Simulation summary

With HSE, we obtain for YMnFeGe₂ (space group I4̄m2, no. 119) (under biaxial strain of +1.5% in the (001) plane, other dimensions fixed) a total magnetic moment per atom of 1.20 μB/atom.
With PET-OMat-S (machine-learned potential), we obtain for WPd₃ (space group Pm3̄n, no. 223) a volume of 15.4 A^3/atom.